Simulation summary

compound & space group & system & functional & remark & result \\
\hline
reaction NH$_{3}$* + I* → NH$_{2}$* + HI* on Mo(110) precovered with 6.2 I per nm² & - & simulation cell of 1.12 nm² in the surface plane & RPBE//rev-vdW-DF2 & the barrier may be too high, as the path starts above the reactants' lowest state; the top lies below the separated reactants or products & activation barrier from the separately adsorbed reactants 1.54 eV; reverse activation barrier from the separately adsorbed products -0.09 eV \\
palladium interstitial in amorphous Ru$_{72}$B$_{28}$ & - & relaxed from the largest voids, site-averaged & r2SCAN & this method missed its lab check; a learned potential made the glass; single hops understate the barrier to diffusion & barrier of the easiest single hop 1.84 eV \\
near-interface C_O in an a-Al$_{2}$O$_{3}$/a-InGaZn$_{4}$O$_{7}$ stack & - & 1.9 Å into the a-InGaZn$_{4}$O$_{7}$ from interface 1 & TASK & one site in one model; the glass itself may hold the carrier; includes a wider rearrangement of the stack; an unsure charge correction; the same calculation in HSE06 missed its lab check & transition level above valence band of amorphous InGaZn4O7 (+6/-2) 1.51 eV \\
H-saturated Si(100)-2×1 (two H per dimer, one on each Si) & - & band of the C-C stretch of CH2 bonded to C and Si (mixed with the rock of CH3 bonded to C; C-C stretch of CH3 bonded to C; one mode per cell) at the reacting site after the step Si-H* + Si(nPr)(OMe)3 → Si-Si(nPr)(OMe)2* + MeOH, lateral cell size 1.2 nm² & rev-vdW-DF2 & not checked against measurements; the product may have lower forms & infrared intensity (per cell, field normal to the surface) 1.3 km/mol \\
4H-carborundum & No. 186 & oxygen-silicon pair (O$_{\mathrm{i}}$–Si$_{\mathrm{C}}$), 4H polytype, charge +1, spin 1/2, on the quasi-cubic site of C, about C1 symmetry, nucleus: C with 4 Si at 1.87 to 1.89 Å, 5.91 Å from the atom with the most spin & DD-PBE0 on HSE06 geometries & this charge is never the stable one & isotropic ¹³C hyperfine coupling a 16.4 MHz; axial ¹³C hyperfine coupling b (A∥ = a + 2b) 2.54 MHz; net spin on the atom (in its Voronoi cell) 0.026 electrons \\
Ru (elemental ruthenium) & No. 194 & atomic Si_ads on the (0001) face, close-packed A step with fourfold microfacet, stepped (01$\bar{1}$9) without reconstruction (A and B steps alternate, average terrace width 10.5 Å), Si* in a terrace-center fcc hollow, 3-fold coordinated by terrace Ru, 8.1 Å of step per Si* & PBEsol & not checked against measurements; on a coarse k-mesh; may be a saddle & energy above its best site in the terrace's middle 0.32 eV \\
zero-bias junction of w-Al$_{0.67}$Sc$_{0.33}$N(0001) with Ti-terminated TiN(111) on both sides & - & 8 cation planes thick, ordered alloy with zigzag chains of the rarer cation, rock-salt TiN strained to fit the film, abrupt single-domain model, with Al in place of all the outermost cations at its top interface, polarized away from the top interface, planes counted from the interface that the polarization points away from & r2SCAN+rVV10 & not checked against measurements; the electrode is strained by up to 5.6% & mean cation Bader charge in cation plane 1 2.34 e; mean cation Bader charge in cation plane 2 2.24 e; mean cation Bader charge in cation plane 3 2.22 e; mean cation Bader charge in cation plane 4 2.22 e; mean cation Bader charge in cation plane 5 2.23 e; mean cation Bader charge in cation plane 6 2.22 e \\
hydroxylated β-Ga2O3(010), with 5.8 terminal OH and 5.8 bridging OH per nm² & - & surface Ga atom (bonded to 5 O, and to F of the adsorbate; 1.9 Å below the adsorbate-free surface's top heavy atom; Ga-O 1.88 to 2.07 Å, Ga-adsorbate F 2.14 Å) beside intact adsorbed MoF6, coverage 0.73 per nm² & HSE06 ΔSCF on r2SCAN+rVV10 geometries & its lab check passed, but had no case like this; at best metastable, as a reacted form is lower; a bond of the surface opens & core-level Ga 2p3/2 binding-energy shift (relative to the substrate's own line) 0.10 eV \\
Si on N's site with added H near the interface of Si3N4 on the polar faces of GaN & - & 3.9 Å into the GaN from interface 1, the Ga face, (0001), of GaN against Si3N4 & HSE06 & one site in one model; includes a wider rearrangement of the stack; its depth differs with its charge; not checked against measurements & binding energy (positive if bound) relative to interstitial H 4.9 Å into the GaN (Fermi level at the VBM of GaN) -0.72 eV; binding energy (positive if bound) relative to interstitial H 4.9 Å into the GaN (Fermi level at mid-gap of GaN) -0.64 eV; binding energy (positive if bound) relative to interstitial H 4.9 Å into the GaN (Fermi level at the CBM of GaN) 0.60 eV \\
aqueous-phase deprotonation [Cu(C$_{3}$H$_{4}$N$_{2}$)$_{2}$(H$_{2}$O)$_{4}$]²⁺ → [Cu(C$_{3}$H$_{4}$N$_{2}$)$_{2}$(OH)(H$_{2}$O)$_{2}$]⁺ + H⁺ + H$_{2}$O & - & ligand, in any protonation state: pyrazole & ωB97M-V/SMD//B3LYP-D4 with no outer waters and a literature proton hydration energy & this method missed its lab check; the method's mean absolute error on like measurements is 4.1 log units & pKa at 25 °C 4.1; standard Gibbs energy of reaction at 25 °C 23.4 kJ/mol \\
an S vacancy near the interface of amorphous SiO2 on monolayer MoS2 & - & 1.5 Å into the monolayer MoS2 from interface 2, total charge +1, reaction: H in the S vacancy → the vacancy + H on a nearby anion & HISS & one path at one site in one model; may include a change elsewhere in the stack; not checked against measurements & forward barrier 1.75 eV; reverse barrier 1.20 eV; reaction energy (final less initial state) 0.54 eV \\
C2H6 adsorbed on GaN(0001), with OH on three in four of the top Ga atoms and H2O on the rest & - & coverage 0.95 per nm², intact & r2SCAN+rVV10 & not checked against measurements; the slab has an unscreened polarization field; the surface is metastable, as it has a lower form & adsorption energy (negative if bound) -0.23 eV \\
gas-phase ion-pair formation e⁻ + ZnCl(NMe2) → ZnCl⁻ + NMe2⁺ (rearranged) + e⁻ & - & - & B2GP-PLYP-D3(BJ)//ωB97X-D3(BJ) & not checked against measurements & thermochemical threshold energy at 0 K 6.48 eV \\
hydroxylated monoclinic-phase HfO$_{2}$ ($\bar{1}$11) bearing 2.3/nm² terminal OH and 2.3/nm² bridging OH & - & ordered monolayer of the silanetriol C18H40O3Si (O-H* + R-Si(OH)3 → O-Si(OH)2R* + H2O, R = octadecyl), areal density 2.29 nm⁻², 1-molecule supercell & r2SCAN+rVV10 on rev-vdW-DF2 geometries & this kind of calculation missed its lab check; such changes were mostly too negative; the silanes aren't cross-linked; protons moved, so the layer isn't quite the equation's product; includes a rearrangement of the surface & change in work function on coating (the step in the vacuum level, with no band bending) -1.30 eV \\
the aqueous cleavage of the Al-As bond of AlCl2(H2O)-AsH2 (a cluster model of AlAs) by HF & - & 3 further explicit waters, etchant at 1 mol/L, direct path with no adduct & ωB97M-V/SMD//B3LYP-D4 & this method missed its lab check; the metal has fewer neighbors than in many solids, so may react far more easily than its film; the metal may hold too few waters; ωB97M-V's barriers on metals are below measured ones & Gibbs energy barrier at 25 °C (largest rise from the reactants or any minimum reached first) 67.2 kJ/mol; log10 of the Eyring rate per bond in s⁻¹ (25 °C, 1 mol/L of etchant) 1.0 \\
interstitial H near the interface of SiO$_{2}$ on Si$_{0.75}$Ge$_{0.25}$(001) strained to Si & - & 0.9 Å into the amorphous SiO2 from interface 2, bonded to 1 O at charge +1, bonded to 1 Si at charge -1, Fermi level at the VBM of Si0.75Ge0.25, against H2 molecules & HISS & one site in one model; not checked against measurements & formation energy (charge +1) 0.63 eV \\